When the (11-20) surface of Cs2PdTeO6 in P-3m1 (9.6 Å film) is calculated with vdW-DF2 (remark: doubtful: it includes the strain energy of another functional's geometry), the E_surf is 0.39 J m⁻².
We ran r²SCAN on the (1 0 0) face of HfTaAu in P4/nmm (film 10.3 angstroms in thickness) and found that its E_surf is 2.28 J m⁻².
We ran MACE-MPA-0 (machine-learned potential) on the (1 0 0) face of WRh4Pt4 in I4/mmm (film 8.2 angstroms in thickness) and found that its E_surf is 2.21 J m⁻².
We ran MACE-MPA-0 (machine-learned potential) on the (110) surface of HoCu2In in Fm-3m (9.2 Å film) and found that its E_surf is 1.09 J m⁻².
We ran GGA-PBEsol on the (010) surface of TaCo6Al5 in Cmmm (12.2 Å film) and found that its E_surf is 2.05 J m⁻².
When the (100) surface of La2ScTe2S2 in I4/mmm (7.2 Å film) is calculated with r2SCAN+D3(BJ)-ATM, the E_surf is 0.72 J m⁻².
We ran LDA on the (1 1 0) face of Pb3Sn3SeTe5 in P2/m (film 11.6 angstroms in thickness) (remark: doubtful: it includes the strain energy of another functional's geometry) and found that its E_surf is 0.48 J m⁻².
When the (0 1 0) face of ScPd in Cmcm (film 9.8 angstroms in thickness) is calculated with GGA-PBEsol, the E_surf is 1.21 J m⁻².
We ran r2SCAN+rVV10 on the (11-20) face of PbMn2Cl6 in P-31m (film 9.7 angstroms in thickness) (remark: doubtful: it includes the strain energy of another functional's geometry) and found that its E_surf is 0.36 J m⁻².
We ran r2SCAN+rVV10 on the (1 0 0) face of Y2Ge5 in Pmmn (film 9.7 angstroms in thickness) (remark: doubtful: it includes the strain energy of another functional's geometry) and found that its E_surf is 1.21 J m⁻².
We ran HSE on the (0 1 0) face of FrZnI3 in Cmc2_1 (film 14.7 angstroms in thickness) and found that its E_surf is 0.05 J m⁻².
We ran PET-MAD-S 1.6 (machine-learned potential) on the (0 1 0) face of Cd4HgS4Te in Cm (film 8.4 angstroms in thickness) and found that its E_surf is 0.35 J m⁻².